DFT results

crystal; space group; case; method; remark; result
a stack of MoSe2, WSe2 and WSe2 (bottom to top) in AbA BaB CbC stacking; -; sites lettered from the bottom, anions in capitals, strained to a common lattice; r2SCAN+rVV10; not checked against measurements; "interlayer charge transfer (electrons moving from layer 1 up to layer 2) -1.11 ×10¹² cm⁻²; interlayer charge transfer (electrons moving from layer 2 up to layer 3) -1.33 ×10¹² cm⁻²"
cubic Al2Ru3La5; No. 199; r2SCAN structure; r2SCAN + spin-orbit coupling + Boltzmann transport with a constant mean free path; the same calculation in r2SCAN missed its lab check; low-field Hall coefficient R_0 at T = 295 K 1.36 ×10⁻¹⁰ m³/C
In/Nb co-substituted Pca2₁ ZrO2 (In on 3.12% of cation sites, Nb on 3.12% of cation sites); -; stress-free, one quasi-random Zr30InNbO64 cell; DFT-LDA; not checked against measurements; "Hill average of the bulk modulus, K_H 221 GPa; shear modulus (Voigt–Reuss–Hill average) 108 GPa"
reaction Ru(CH3C(O)CC(CH3)O)(acac)(CO)2* → Ru(acac)(CO)2* + CH3C(O)CC(CH3)O* on Al-terminated RuAl(100); -; acac: acetylacetonate; RPBE//rev-vdW-DF2; "this method puts whole depositions too far uphill; a bond is so stretched that an adsorbate may be little more than its pieces"; reaction energy relative to isolated adsorbed species, without coadsorbate interactions -1.41 eV
gas-phase abstraction Ru(Me-amd)2(CO)2 + H → Ru(CH3NC(CH3)NCH2)(Me-amd)(CO)2 + H2; -; Me-amd: N,N'-dimethylacetamidinate; PBE0-D3(BJ)//ωB97X-D3(BJ); the same calculation in ωB97M-V missed its lab check on activation energies; enthalpy of the doublet transition state relative to the separated reactants at 298 K -10.3 kJ/mol
gaseous YCl3(C2H4); -; name: trichloro(ethylene)yttrium; binary-encounter-Bethe (BEB) theory on Hartree-Fock orbitals with an ωB97M-V threshold; "not checked against measurements; Hartree-Fock's electronic state may differ from DFT's"; "electron-impact ionisation rate coefficient for Maxwellian electrons at kT = 2 eV 2.9e-16 m³/s; electron-impact ionisation rate coefficient for Maxwellian electrons at kT = 3 eV 3e-15 m³/s; electron-impact ionisation rate coefficient for Maxwellian electrons at kT = 5 eV 2.2e-14 m³/s; electron-impact ionisation rate coefficient for Maxwellian electrons at kT = 10 eV 1.2e-13 m³/s"
cubic AlAs; No. 216; (111) coherent twin boundary, a rotation twin; LDA on r2SCAN geometries; -; electron potential-energy step across the fault, towards the cation face 0.023 eV
amorphous InGaZnO4; -; "O atom (bonded to 2 Ga and 1 Zn; 3.63 Å from the defect) at interstitial H (charge -1; as a hydroxyl; nearest metals Zn at 2.4 Å, Zn at 2.5 Å, Zn at 2.6 Å, In at 2.6 Å and Ga at 2.8 Å)"; r²SCAN; "such values missed their lab check; a learned potential made the glass; it may ionize in a larger cell; metals trap two of the electrons, and in HSE06 such forms are almost never as stable as charge +1"; "C_Q (e²qQ/h) of ¹⁷O 4.33 MHz; η (EFG) 0.32"
polar orthorhombic (Pca21) ZrO2 with Al on 6.25% of the cation sites and compensating vacancies on 1.56% of the O sites, with the dopants filling adjacent cation planes in turn, normal to the polar phase's b axis; -; stress-free, Zr30Al2O63 cell; r²SCAN; not checked against measurements; mean optical dielectric constant 4.88
Ir(CH2CHCH)_ads → Ir_ads + CH2CHCH_ads on iridium (211); -; -; harmonic transition-state theory on rev-vdW-DF2; this method missed its lab check on barriers; "log10(k_1/s⁻¹), forward step, T = 200 °C 4.9; log10(k_1/s⁻¹), forward step, T = 300 °C 6.3; log10(k_1/s⁻¹), forward step, T = 400 °C 7.3; log10(k_rev/s⁻¹) at 300 °C, per site at unit coverages 7.1"
aqueous cleavage of the Si-H bond of Si(OSiH3)3-H (a cluster model of silicon's native oxide) by water (helped by NH3); -; 3 further explicit waters, etchant at 1 mol/L, associative path; ωB97M-V/C-PCM//B3LYP-D4; "this method missed its lab check; the change with temperature is unreliable"; per-bond log10 TST rate (rate in s⁻¹) for 1 M etchant at T = 80 °C -1.8
reaction 3 Al(CH3CH(CH2)CH3)3(g) + 1/3 [CuCl]3(g) → CuAl2(s) + Al(CH3CH(CH2)CH3)2Cl(g) + 7 CH3C(CH2)CH3(g) + 7/2 H2(g); -; -; ωB97M(2) with measured sublimation enthalpies and rev-vdW-DF2's formation energy of the solid; the same calculation in ωB97M-V missed its lab check; 298 K reaction enthalpy 3.19 eV
product complex of the gas-phase reaction Hf(CH3O)(MeCp)2(CH3) + Si(OH)(NH2)3 → Hf(OSi(NH2)3)(CH3O)(MeCp)(CH3) + MeCpH; -; "singlet; second reactant: a molecular model of a silanol on nitride; surface modeled: silicon nitride; MeCpH: 1-methylcyclopentadiene"; ωB97M-V//ωB97X-D3(BJ); not checked against measurements; ΔH_298 with respect to the isolated reactants -51.0 kJ/mol
Mn on the Si site at the (011) twin boundary in MnP-type NiSi; -; one solute atom per 0.66 nm²; RPBE; not checked against measurements; solute binding energy at the most stable site relative to a substitutional site in bulk NiSi, negative if bound 0.12 eV
gas-phase reaction WCl5 + cyclo[OSiH2OSiH2OSiH2] → W(OSiH2OSiH2OSiH2Cl)Cl4; -; "second reactant: a molecular model of a siloxane ring of three Si; surface modeled: silica"; PW6B95-D3(BJ)//ωB97X-D3(BJ); "not checked against measurements; the new group bends back onto the metal, which a surface may not allow; strong spin-orbit coupling is left out; the bond is only partly broken in the product"; reaction enthalpy ΔH_r (298 K) -62.8 kJ/mol
gas-phase oxidative addition Ru(cymene) + HI → RuH(cymene)I; -; cymene: p-cymene; collision theory for hard spheres 5 Å across; "not checked against measurements; no saddle was found, and the real rate may be far lower; needs a change of spin, so may be far slower; may be far slower at low pressure"; "upper bound on log10(k_∞/cm³ molecule⁻¹ s⁻¹) on the singlet surface at 100 °C -9.6; upper bound on log10(k_∞/cm³ molecule⁻¹ s⁻¹) on the singlet surface at 200 °C -9.6; upper bound on log10(k_∞/cm³ molecule⁻¹ s⁻¹) on the singlet surface at 300 °C -9.5; upper bound on log10(k_∞/cm³ molecule⁻¹ s⁻¹) on the singlet surface at 400 °C -9.5"